Compound; Space group; System; Theory; Remark; Result
amorphous InGaZnO4 (cooled at 3 K/ps); -; "O atom (bonded to 1 In, 1 Ga and 2 Zn; 3.75 Å from the defect) at an O vacancy (charge +2; the missing O was bonded to 3 Ga; nearest metals Ga at 1.7 Å, Ga at 2.1 Å, Ga at 2.7 Å, Ga at 2.7 Å and In at 3.3 Å)"; LAK on r²SCAN geometries; "such values missed their lab check; a learned potential made the glass; includes a lasting rearrangement of the glass"; quadrupole coupling C_Q of ¹⁷O -3.16 MHz
tetragonal (P42/nmc) ZrO2 with Ta on 12.5% of the cation sites and compensating vacancies on 3.12% of the cation sites; -; stress-free, one quasi-random Zr27Ta4O64 cell; r²SCAN+rVV10; the tetragonal cell is distorted, and is tetragonal only on average; "density 6.529 g/cm³; effective polar phonon frequency 220 cm-1"
amorphous 2:1:2 indium-gallium-zinc oxide; -; "O atom (bonded to 1 In, 2 Ga and 1 Zn; 3.22 Å from the defect) at an O vacancy (charge 0; the missing O was bonded to 1 In, 1 Ga and 2 Zn; nearest metals Zn at 1.5 Å, Ga at 1.7 Å, In at 1.9 Å, Zn at 2.6 Å and Zn at 3.6 Å)"; r²SCAN; "not checked against measurements; a learned potential made the glass; with the core hole its sign may differ"; "initial-state O 1s binding-energy shift (relative to its element's mean in the defect-free film) 0.10 eV; initial-state O 1s binding-energy shift (relative to the same atom without the defect) -0.09 eV"
clean (100) surface of TiN; -; "reaction Ru(tmm)(CO)3 → Ru(tmm)(CO)2* + CO* (Ru(tmm)(CO)3 = tricarbonyl(trimethylenemethane)ruthenium) at a full inhibitor layer of methanethiol (bound by MeSH → CH3S* + ½ H2; 6.2 per nm²), 1.78 nm² surface unit cell, gas-phase pressure of 10 Pa"; transition-state theory on optB88-vdW//r²SCAN+rVV10; "not checked against measurements; from a constrained structure, not a true saddle; the product can fall back, so it assumes a further step that takes 1 s; with estimated vibrations"; "log10 of the net rate per site in s⁻¹, ignoring competing reactions (150 °C) -23.9; log10 of the net rate per site in s⁻¹, ignoring competing reactions (250 °C) -21.9; log10 of the net rate per site in s⁻¹, ignoring competing reactions (350 °C) -20.6"
one added water molecule (whole or as two hydroxyls) in amorphous In-Ga-Zn oxide (In:Ga:Zn = 10:1:1); -; at a site beside a void where it rests at charge 0 as two hydroxyls, with O bonded to In at 2.24 Å, In at 2.24 Å, In at 2.25 Å, and O bonded to Zn at 1.95 Å, In at 2.15 Å; DD-PBE0; "a learned potential made the glass; not checked against measurements, and a related check on crystals missed; one site in one model"; energy as two hydroxyls less that as the whole molecule -0.33 eV
monoclinic (P21/c) HfO2 with La on 6.25% of the cation sites and Mo on 3.12% of the cation sites; -; stress-free, one quasi-random Hf29La2MoO64 cell; HSE; -; "mean static permittivity (at fixed strain) 19.7; lowest principal static permittivity (at fixed strain) 15.8; middle principal static permittivity (at fixed strain) 20.1; highest principal static permittivity (at fixed strain) 23.2"
alpha-quartz SiO2; P3221; Pd on Si's site, in its lowest form at each charge; HSE; "the spin is unsure; the supercell may bias an open shell's anisotropy; not checked against measurements"; "slope of the formation energy with tensile biaxial strain in the (001) plane (charge 0) 34 meV/%; slope of the formation energy with tensile strain under uniaxial stress along [100] (charge 0, minimum over orientations) -29 meV/%; slope of the formation energy with tensile strain under uniaxial stress along [100] (charge 0, maximum over orientations) 42 meV/%"
Sc3MgRu2; P4/mmm; (101) single crystal, transport along [010], fully diffuse surface scattering (p = 0); r²SCAN + a Boltzmann size-effect model; "not checked against measurements; its bulk resistivity comes from a calculation that missed its lab check"; "thin-film resistivity at 295 K (5 nm thick) 21.6 μΩ cm; thin-film resistivity at 295 K (10 nm thick) 17.3 μΩ cm; thin-film resistivity at 295 K (20 nm thick) 14.9 μΩ cm"
Zn at the coincidence interface of Rh(111) with Ti-terminated TiN(111); -; substituting on the most open Rh site, one solute atom per 1.00 nm², matched at 16:13 surface cells, rotated by 13.9°, TiN strained by -0.4% and -0.4%; r²SCAN; "not checked against measurements; an idealized interface, with no sites tried inside the TiN"; segregation energy from a substitutional site in bulk Rh (negative if bound) 0.44 eV
zinc sulfide; F-43m; glide on (111) with slip vector 1/6[11-2], glide-set plane, stretched 3% along the slip-plane normal, with the work term of that constant normal stress included in the energy; PBEsol on r²SCAN geometries; not checked against measurements; "unstable stacking fault energy (relaxed only along the normal) 701 mJ/m²; fault energy after the whole slip (relaxed only along the normal) 6.9 mJ/m²"
gaseous TiCl3⁻; -; triplet, anion of: titanium trichloride; ωB97X-D3(BJ); -; zero-point energy 0.080 eV
the head-to-tail 90° domain wall on (011) in polar orthorhombic (Pca21) HfO2; -; a twin that exchanges b and c, by the operation (a,c,b); LDA on r²SCAN+rVV10 geometries; not checked against measurements; "wall energy 348.1 mJ/m²; barrier for the whole wall to move one step (with oxygen staying in its cation tetrahedron) 19.6 mJ/m²"
WCl6 adsorbed on bare monoclinic ZrO2(-111); -; coverage 0.75 per nm², intact; r²SCAN+rVV10; "at best metastable, as a reacted form is lower in r2SCAN+rVV10; a bond of the surface opens"; "shortest bond from adsorbate Cl to surface Zr 2.59 Å; shortest bond from adsorbate W to surface O 1.84 Å; largest change in W-Cl bond length on adsorption 0.336 Å"
gas-phase reaction IrCp(CO)(N2) → IrCp(CO) + N2; -; -; r²SCAN-D4//PBE0-D3(BJ); "not checked against measurements; a ground state's spin is unsure"; bond dissociation enthalpy at 298 K 143.7 kJ/mol
the reaction HCl* → Cl* + H* on Si-terminated IrSi(011) (axes b < a < c); -; -; harmonic transition-state theory on rev-vdW-DF2; this method missed its lab check on barriers; "log10 of the forward rate constant in s⁻¹ (200 °C) 12.1; log10 of the forward rate constant in s⁻¹ (300 °C) 12.1; log10 of the forward rate constant in s⁻¹ (400 °C) 12.1; log10 of the backward rate constant in s⁻¹ (300 °C, per site at unit coverages) 1.0; log10 of the reaction probability per collision from the gas (300 °C) -0.1"
gas-phase reaction AsMe2(NHMe) → AsMe2 + NHMe; -; -; a collision-limit estimate on ωB97M(2)//PBE0-D3(BJ); not checked against measurements; "log10 of an upper bound on the high-pressure rate constant in s⁻¹ (200 °C) -10.8; log10 of an upper bound on the high-pressure rate constant in s⁻¹ (300 °C) -5.6; log10 of an upper bound on the high-pressure rate constant in s⁻¹ (400 °C) -2.0"